tetragonal Ba3Hf2O7 [I4/mmm, #139] by SCAN -> total magnetic moment per atom 0.00 μ_B/atom
rhombohedral Rb2GeTeO6 [R3, #146] by r2SCAN -> atomic volume 15.5 Å³/atom
tetragonal CaPt4Ge2 [P4_2/mnm, #136] by r2SCAN -> atomic volume 17.3 Å³/atom
trigonal ZnInAlS4 [P3m1, #156], spin polarization neglected by r2SCAN -> mass per unit volume 3.72 g/cm^3, atomisation energy per atom 3.68 eV atom⁻¹
rhombohedral Li6MgGa2(11-20) [R-3m, #166] by r2SCAN -> work function Φ 2.88 eV
orthorhombic ZrNiZn4(001) [Cmcm, #63], spin polarization neglected by r2SCAN -> surface energy γ 1.45 J/m2
cubic Rb3GaF6 [Fm-3m, #225] by r2SCAN -> formation energy from the elements -3.03 eV atom⁻¹
rhombohedral HfTiC2 [R-3m, #166] by the RPA on formation and cohesion (on r²SCAN's orbitals) (remark: from hcp Ti) -> E_f (RPA) -0.95 eV atom⁻¹
trigonal Nb3Mn7FeIn [P3m1, #156] by r2SCAN -> formation energy from the elements -0.01 eV atom⁻¹
tetragonal Mg3N2 [I4/mmm, #139] by r2SCAN -> atomic volume 16.6 Å³/atom
trigonal BiCo2O6 [P-31m, #162] by r2SCAN (remark: the magnetic order is undecided) -> total magnetic moment per atom 0.15 μ_B/atom
orthorhombic NaP5 [Pnma, #62] by diffusion Monte Carlo on cohesion (with LDA's fixed nodes, against r²SCAN) -> DMC correction to E_coh -0.07 eV atom⁻¹